Calculated properties

Calculations on VFeIr6 (P4/mmm) with r2SCAN meta-GGA yield a magnetic moment of 0.00 μ_B/atom. Calculations on Cs6TiS4 (P63mc) with r2SCAN+rVV10 yield a conduction-band effective mass of 4.00 m0. With HSE06 hybrid DFT, we obtain for RbLiTiCl6 (P312) a computed band gap of 3.68 eV. Calculations on KAu4In2 (I4/mcm) with r2SCAN meta-GGA yield a Fermi-level DOS projected onto Au 5d orbitals (per eV per Au atom) of 0.065, a Fermi-level DOS projected onto In 5s orbitals (per eV per In atom) of 0.079 and a Fermi-level DOS projected onto In 5p orbitals (per eV per In atom) of 0.47.